Calculated properties

amorphous mixed oxide of indium, gallium and zinc in the atomic proportions 3:1:2, In atom (with a share of the trapped electrons; neighbours O at 2.15, 2.16, 2.23, 2.27 and 2.30 Å; nearest metal In at 2.96 Å; 4.3 Å from the defect) at interstitial H (charge -1; as a hydroxyl; nearest metals In at 2.7 Å, In at 2.8 Å, In at 2.8 Å, Ga at 2.9 Å and Zn at 3.3 Å) by r²SCAN (remark: a learned potential made the glass; it may ionize in a larger cell; metals trap two of the electrons, and in HSE06 such forms are almost never as stable as charge +1) → s-electron gain inside the atomic sphere vs. the same atom with no defect 0.08
low-density a-InGaZnO₄ (ρ = 5.53 g/cm³), Zn atom (bonded to 4 O; 3.24 Å from the defect) at interstitial H (charge +1; as a hydroxyl; nearest metals Zn at 2.5 Å, In at 2.6 Å, Zn at 2.6 Å, Ga at 2.7 Å and Zn at 2.9 Å) by HSE06 on r²SCAN geometries (remark: such values missed their lab check; a learned potential made the glass; the structure isn't a minimum in HSE06; includes a lasting rearrangement of the glass) → C_Q(⁶⁷Zn) 20.8 MHz
NH adsorbed on Rh(111) with an C precoverage of 4.0 nm⁻², simulation cell of 1.01 nm² in the surface plane by rev-vdW-DF2 (remark: the layer rearranges into a higher form than its reference, and a lower one may exist) → Bader net charge Q_ads -0.46 e, adsorption-induced work function shift Δφ -0.33 eV, harmonic ν_max of the adsorbate 3358 1/cm
gas-phase dissociative electron attachment e⁻ + ScCl2(OMe) → ScCl(OMe)⁻ + Cl by PBE0-D3(BJ)//ωB97X-D3(BJ) (remark: not checked against measurements) → thermochemical threshold at 0 K 4.32 eV